Simulation summary

We ran PBEsol, with HSE06's band energies on Si₁₁As₄ (F-43m) (carriers: both) and found that its electron mobility μe along the most favorable axis, from full electron–phonon matrix elements is 1000 cm²/(V s), its weighted electron mobility μ(m*_DOS/me)^(3/2) is 890 cm²/(V s), its momentum relaxation time τm of electrons is 160 fs, its n-type Seebeck coefficient magnitude predicted by that model for 10¹⁸ carriers/cm³ is 410 uV/K, its percentage of n-type resistivity due to acoustic-phonon scattering, rounded to the nearest 5% is 20 % and its electron density-of-states effective mass (HSE06) is 0.92 m_0. When AlCuTeSe (P222₁) (carriers: electrons) is calculated with PBEsol, with HSE06's band energies, the electron mobility μe along the most favorable axis, from full electron–phonon matrix elements is 1200 cm²/(V s), the weighted electron mobility μ(m*_DOS/me)^(3/2) is 92 cm²/(V s), the momentum relaxation time τm of electrons is 130 fs, the n-type Seebeck coefficient magnitude predicted by that model for 10¹⁸ carriers/cm³ is 240 uV/K, the percentage of n-type resistivity due to acoustic-phonon scattering, rounded to the nearest 5% is 0.00 % and the electron density-of-states effective mass (HSE06) is 0.19 m_0. When 1T-GeS2 (P-3m1) (carriers: electrons) is calculated with PBEsol, with HSE06's band energies, the electron mobility μe along the most favorable axis, from full electron–phonon matrix elements is 99 cm²/(V s), the ab-plane electron mobility μe for tetragonal, trigonal or hexagonal symmetry is 99 cm²/(V s), the electron mobility μn parallel to c (tetragonal, trigonal or hexagonal symmetry) is 43 cm²/(V s), the weighted electron mobility μ(m*_DOS/me)^(3/2) is 160 cm²/(V s), the momentum relaxation time τm of electrons is 18 fs and the n-type Seebeck coefficient magnitude predicted by that model for 10¹⁸ carriers/cm³ is 490 uV/K. When AlBePTe (R3m) (carriers: electrons) is calculated with PBEsol, with HSE06's band energies, the electron mobility μe along the most favorable axis, from full electron–phonon matrix elements is 490 cm²/(V s), the ab-plane electron mobility μe for tetragonal, trigonal or hexagonal symmetry is 490 cm²/(V s), the weighted electron mobility μ(m*_DOS/me)^(3/2) is 360 cm²/(V s), the momentum relaxation time τm of electrons is 96 fs, the n-type Seebeck coefficient magnitude predicted by that model for 10¹⁸ carriers/cm³ is 410 uV/K and the electron density-of-states effective mass (HSE06) is 0.83 m_0. When PbRb₂O₃ (Cmc2₁) (carriers: electrons) is calculated with PBEsol, with HSE06's band energies, the electron mobility μe along the most favorable axis, from full electron–phonon matrix elements is 45 cm²/(V s), the weighted electron mobility μ(m*_DOS/me)^(3/2) is 12 cm²/(V s), the momentum relaxation time τm of electrons is 10 fs, the n-type Seebeck coefficient magnitude predicted by that model for 10¹⁸ carriers/cm³ is 370 uV/K, the percentage of n-type resistivity due to acoustic-phonon scattering, rounded to the nearest 5% is 5 % and the electron density-of-states effective mass (HSE06) is 0.48 m_0. When SiTe₂ (silicon ditelluride) (I-42d) (carriers: electrons) is calculated with PBEsol, with HSE06's band energies, the electron mobility μe along the most favorable axis, from full electron–phonon matrix elements is 74 cm²/(V s), the ab-plane electron mobility μe for tetragonal, trigonal or hexagonal symmetry is 59 cm²/(V s), the electron mobility μn parallel to c (tetragonal, trigonal or hexagonal symmetry) is 74 cm²/(V s), the weighted electron mobility μ(m*_DOS/me)^(3/2) is 49 cm²/(V s), the momentum relaxation time τm of electrons is 22 fs and the n-type Seebeck coefficient magnitude predicted by that model for 10¹⁸ carriers/cm³ is 430 uV/K. We ran PBEsol, with HSE06's band energies on RhRbTe₂ (R-3m) (carriers: electrons) and found that its electron mobility μe along the most favorable axis, from full electron–phonon matrix elements is 1400 cm²/(V s), its ab-plane electron mobility μe for tetragonal, trigonal or hexagonal symmetry is 1400 cm²/(V s), its electron mobility μn parallel to c (tetragonal, trigonal or hexagonal symmetry) is 290 cm²/(V s), its weighted electron mobility is 850 cm²/(V s), its momentum relaxation time τm of electrons is 150 fs and its n-type Seebeck coefficient magnitude predicted by that model for 10¹⁸ carriers/cm³ is 400 uV/K. We ran PBEsol, with HSE06's band energies on InGaO3 (R3c) (carriers: electrons) and found that its electron mobility μe along the most favorable axis, from full electron–phonon matrix elements is 380 cm²/(V s), its ab-plane electron mobility μe for tetragonal, trigonal or hexagonal symmetry is 380 cm²/(V s), its μn (∥ c) is 340 cm²/(V s), its weighted electron mobility μ(m*_DOS/me)^(3/2) is 40 cm²/(V s), its momentum relaxation time τm of electrons is 49 fs and its n-type Seebeck coefficient magnitude predicted by that model for 10¹⁸ carriers/cm³ is 260 uV/K.